DFT-r2SCAN gives an Ag atom occupying an In lattice site in indium(III) phosphide (charge -2) a mean QTAIM charge q(P) of 4 atoms 2.5 Å from the centre of the defect of -0.72 e and a mean QTAIM charge q(In) of 12 atoms 4.1 Å from the centre of the defect of 0.81 e.